Calculated properties

According to PET-MAD-S 1.6 (machine-learned potential), Ir3ZrY2 (P4/mmm, No. 123) has a stiffness matrix element C44 of 45.97 GPa, a νH of 0.377, an isotropic aggregate VP of 3.988 km s⁻¹, an aggregate shear-wave velocity VS of 1.770 km s⁻¹ and an elastic Debye temperature θD of 221.3 K.
According to SevenNet-l3i5 (machine-learned potential), Sn4CuAgNi2 (P-3m1, No. 164) has a stiffness matrix element C44 of 32.73 GPa, a νH of 0.368, an isotropic aggregate VP of 3.643 km s⁻¹, an aggregate shear-wave velocity VS of 1.667 km s⁻¹ and an elastic Debye temperature θD of 208.2 K.
At the MACE-MPA-0 (machine-learned potential) level, Bi4HgMgCa2 (I-4m2, No. 119) shows a stiffness matrix element C44 of 7.41 GPa, a νH of 0.351, an isotropic aggregate VP of 2.524 km s⁻¹, an aggregate shear-wave velocity VS of 1.209 km s⁻¹ and an elastic Debye temperature θD of 130.1 K.
According to PBEsol, In3Zn5La2 (P-4m2, No. 115) has a stiffness matrix element C44 of 26.07 GPa, a νH of 0.324, an isotropic aggregate VP of 3.835 km s⁻¹, an aggregate shear-wave velocity VS of 1.956 km s⁻¹ and an elastic Debye temperature θD of 234.9 K.